Simulation summary

Task: estimate the DLPNO-CCSD(T)/CBS//B3LYP-D4 plus ωB97M-V/SMD solvation result for the aqueous reaction H2O2 + In(OH)2(OInCl2(H2O))(H2O) → InCl2(OOH)(H2O) + In(OH)3(H2O) (undissociated molecules at 1 mol/L in pure water, no explicit solvent) (remark: checked against only a few measurements).
Answer: reaction Gibbs energy Δ_rG at 25 °C 48.7 kJ mol⁻¹

Q: What does PBE0-D3(BJ)/SMD//B3LYP-D4 give for the aqueous reaction Br2 + Si2H6 → SiH3Br + SiH3Br (in pure water, 1 M undissociated molecules, continuum solvation only) (remark: checked against only a few measurements)?
A: The reaction Gibbs energy Δ_rG at 25 °C is -262.4 kJ mol⁻¹.

Q: What does DLPNO-CCSD(T)/CBS//B3LYP-D4 plus ωB97M-V/SMD solvation give for the aqueous reaction H2O + Zn(OH)(SeH)(H2O)2 → Zn(OH)2(H2O)2 + SeH2 (undissociated molecules at 1 mol/L in pure water, no explicit solvent) (remark: checked against only a few measurements)?
A: The reaction Gibbs energy Δ_rG at 25 °C is 62.0 kJ mol⁻¹.

Q: What does r²SCAN-D4/SMD//B3LYP-D4 give for the aqueous reaction Si(OH)3(OC(O)(CH3)) + H2O → CH3COOH + Si(OH)4 (undissociated molecules at 1 mol/L in pure water, no explicit solvent) (remark: checked against only a few measurements)?
A: The reaction Gibbs energy Δ_rG at 25 °C is -24.7 kJ mol⁻¹.

Q: What does DLPNO-CCSD(T)/CBS//B3LYP-D4 plus ωB97M-V/SMD solvation give for the aqueous reaction H2O + Ge(OH)(OGeOH) → Ge(OH)2 + Ge(OH)2 (undissociated molecules at 1 mol/L in pure water, no explicit solvent) (remark: checked against only a few measurements)?
A: The reaction Gibbs energy Δ_rG at 25 °C is -3.5 kJ mol⁻¹.

Q: What does ωB97M-V/C-PCM//B3LYP-D4 give for the aq. reaction yielding CH4 + SiF(OH)2(OP(O)(OH)2) from SiF(OH)2(CH3) + H3PO4 (in pure water, 1 M undissociated molecules, continuum solvation only) (remark: checked against only a few measurements)?
A: The reaction Gibbs energy Δ_rG at 25 °C is -88.0 kJ mol⁻¹.

Task: estimate the ωB97M-V/SMD//B3LYP-D4 result for the aq. reaction producing CH3COOH + Si(OH)3(OPH2) from CH3C(O)OOH + Si(OH)3(PH2) (in pure water, 1 M undissociated molecules, continuum solvation only) (remark: checked against only a few measurements).
Answer: reaction Gibbs energy Δ_rG at 25 °C -409.3 kJ mol⁻¹ and ΔE_rxn (electronic) -417.0 kJ mol⁻¹

Q: What does r²SCAN-D4/SMD//B3LYP-D4 give for the aqueous reaction H2O + SiF3(OAl(OH)2(H2O)) → SiF3(OH) + Al(OH)3(H2O) (undissociated molecules at 1 mol/L in pure water, no explicit solvent) (remark: checked against only a few measurements)?
A: The reaction Gibbs energy Δ_rG at 25 °C is 27.3 kJ mol⁻¹.

Q: What does PBE0-D3(BJ)/SMD//B3LYP-D4 give for the aqueous reaction H2O2 + GeF2(OH)(GeH3) → H2O + GeF2(OH)(OGeH3) (undissociated molecules at 1 mol/L in pure water, no explicit solvent) (remark: checked against only a few measurements)?
A: The reaction Gibbs energy Δ_rG at 25 °C is -325.3 kJ mol⁻¹.

Q: What does LC-ωPBE-D3(BJ)/SMD//B3LYP-D4 give for the aq. reaction forming HfF2(OH)(OOH) plus Hf(OH)4 from H2O2 plus Hf(OH)3(OHfF2(OH)) (in pure water, 1 M undissociated molecules, continuum solvation only) (remark: checked against only a few measurements)?
A: The reaction Gibbs energy Δ_rG at 25 °C is 10.9 kJ mol⁻¹.

Task: estimate the LC-ωPBE-D3(BJ)/SMD//B3LYP-D4 result for the aq. reaction producing GeF4 + Ge(OH)3(NH2) from HF + Ge(OH)3(NHGeF3) (in pure water, 1 M undissociated molecules, continuum solvation only) (remark: checked against only a few measurements; the continuum hydrates HF too weakly).
Answer: reaction Gibbs energy Δ_rG at 25 °C 2.3 kJ mol⁻¹

Task: estimate the ωB97M-V/C-PCM//B3LYP-D4 result for H2O2 + Ga(OH)2(OGaCl2(H2O))(H2O) = GaCl2(OOH)(H2O) + Ga(OH)3(H2O) (aqueous, left to right) (in pure water, 1 M undissociated molecules, continuum solvation only) (remark: checked against only a few measurements).
Answer: reaction Gibbs energy Δ_rG at 25 °C 60.8 kJ mol⁻¹

Q: What does ωB97M-V/C-PCM//B3LYP-D4 give for the aqueous reaction NH2OH + GeH2(SiH3)2 → GeH(ONH2)(SiH3)2 + H2 (undissociated molecules at 1 mol/L in pure water, no explicit solvent) (remark: checked against only a few measurements)?
A: The reaction Gibbs energy Δ_rG at 25 °C is 13.3 kJ mol⁻¹.

Q: What does LC-ωPBE-D3(BJ)/SMD//B3LYP-D4 give for the aqueous reaction SiF3(SiH(SiH3)2) + H2O → SiF3(OH) + SiH2(SiH3)2 (undissociated molecules at 1 mol/L in pure water, no explicit solvent) (remark: checked against only a few measurements)?
A: The reaction Gibbs energy Δ_rG at 25 °C is -97.7 kJ mol⁻¹.

Q: What does PBE0-D3(BJ)/SMD//B3LYP-D4 give for the aqueous reaction NH2OH + [SiH2(OH)(BH3)]⁻ → SiH2(OH)(ONH2) + [BH4]⁻ (undissociated molecules at 1 mol/L in pure water, no explicit solvent) (remark: checked against only a few measurements; continuum solvation is poor at so high a charge)?
A: The reaction Gibbs energy Δ_rG at 25 °C is -75.2 kJ mol⁻¹.

Task: estimate the DLPNO-CCSD(T)/CBS//B3LYP-D4 plus ωB97M-V/SMD solvation result for the aqueous reaction H3PO4 + Ga(OH)2(NHGaCl2(H2O))(H2O) → P(O)(OH)2(OGaCl2(H2O)) + Ga(OH)2(NH2)(H2O) (in pure water, 1 M undissociated molecules, continuum solvation only) (remark: checked against only a few measurements).
Answer: reaction Gibbs energy Δ_rG at 25 °C -31.5 kJ mol⁻¹

Q: What does r²SCAN-D4/SMD//B3LYP-D4 give for the aqueous reaction Si(CH3)3(OSi(OH)3) + H3PO4 → Si(OH)(CH3)3 + Si(OH)3(OP(O)(OH)2) (in pure water, 1 M undissociated molecules, continuum solvation only) (remark: checked against only a few measurements)?
A: The reaction Gibbs energy Δ_rG at 25 °C is 12.9 kJ mol⁻¹.

Task: estimate the ωB97M-V/SMD//B3LYP-D4 result for the aqueous reaction HF + Si(SiH3)3(NHSiH3) → SiF(SiH3)3 + SiH3(NH2) (undissociated molecules at 1 mol/L in pure water, no explicit solvent) (remark: checked against only a few measurements; the continuum hydrates HF too weakly).
Answer: reaction Gibbs energy Δ_rG at 25 °C -58.1 kJ mol⁻¹ and ΔE_rxn (electronic) -49.9 kJ mol⁻¹

Task: estimate the ωB97M-V/SMD//B3LYP-D4 result for the aqueous reaction CH3C(O)OOH + SiH3(OH) → CH3COOH + SiH2(OH)2 (undissociated molecules at 1 mol/L in pure water, no explicit solvent) (remark: checked against only a few measurements).
Answer: reaction Gibbs energy Δ_rG at 25 °C -445.0 kJ mol⁻¹ and ΔE_rxn (electronic) -453.6 kJ mol⁻¹

Task: estimate the r²SCAN-D4/SMD//B3LYP-D4 result for the aqueous reaction NH2OH + SiH(SiH3)2(OSiH3) → SiH(ONH2)(SiH3)(OSiH3) + SiH4 (undissociated molecules at 1 mol/L in pure water, no explicit solvent) (remark: checked against only a few measurements).
Answer: reaction Gibbs energy Δ_rG at 25 °C -93.6 kJ mol⁻¹

Q: What does DLPNO-CCSD(T)/CBS//B3LYP-D4 plus ωB97M-V/SMD solvation give for the aqueous reaction H2O + [SiF3(OAl(OH)3)]⁻ → SiF3(OH) + [Al(OH)4]⁻ (in pure water, 1 M undissociated molecules, continuum solvation only) (remark: checked against only a few measurements)?
A: The reaction Gibbs energy Δ_rG at 25 °C is 42.7 kJ mol⁻¹.

Q: What does PBE0-D3(BJ)/SMD//B3LYP-D4 give for the aq. reaction producing SiHF(ONH2)(SiH3) + SiH4 from SiHF(SiH3)2 + NH2OH (in pure water, 1 M undissociated molecules, continuum solvation only) (remark: checked against only a few measurements)?
A: The reaction Gibbs energy Δ_rG at 25 °C is -78.8 kJ mol⁻¹.

Q: What does ωB97M-V/C-PCM//B3LYP-D4 give for the aq. reaction producing H2O + Ge(OH)(GeH3)(SiH3)2 from H2O2 + GeH(GeH3)(SiH3)2 (in pure water, 1 M undissociated molecules, continuum solvation only) (remark: checked against only a few measurements)?
A: The reaction Gibbs energy Δ_rG at 25 °C is -336.9 kJ mol⁻¹.

Q: What does ωB97M-V/SMD//B3LYP-D4 give for the aqueous reaction H2O2 + SiF(OH)(GeH3)2 → H2O + SiF(OH)(GeH3)(OGeH3) (undissociated molecules at 1 mol/L in pure water, no explicit solvent) (remark: checked against only a few measurements)?
A: The reaction Gibbs energy Δ_rG at 25 °C is -474.9 kJ mol⁻¹ and the ΔE_rxn (electronic) is -488.5 kJ mol⁻¹.